Calculated properties

Compound; Case; Theory; Remark; Interatomic distance between the reacting hydrogen and carbon atoms at the transition state [angstrom]; Interatomic distance between the reacting indium and oxygen atoms at the transition state [angstrom]; Interatomic distance between the reacting oxygen and hydrogen atoms at the transition state [angstrom]; Interatomic distance between the reacting indium and carbon atoms at the transition state [angstrom]
OH-terminated amorphous HfO₂ (6.7 OH nm⁻²); "reaction O-H* + InMe3 → O-InMe2* + CH4 (InMe3 = trimethylindium) at a full inhibitor layer of (dimethylamino)trimethylsilane (bound by SiMe3(NMe2) + H* → SiC3H9* + C2H7N; 2.5 per nm²), 1.19 nm² surface unit cell"; r2SCAN+rVV10; one patch of a glass that a learned potential made; 1.41; 2.19; 1.24; 2.37